Calculated properties

formula, symmetry, functional, remark, result
C3Hf2Mo2N, "Pmmm, No. 47", r²SCAN, -, ρ_calc 10.87 g/cm^3; mean NN distance 2.173 angstrom; lattice constant a 3.308 angstrom; b 4.394 angstrom; c-axis lattice parameter 6.297 angstrom; average of the 6 shortest interatomic distances from the Mo site 2.264 angstrom
Y2VIr3, R-3m, PET-OMat-S (machine-learned potential), without LO-TO splitting, highest phonon wavenumber at q = 0 (without LO–TO splitting) 246 1/cm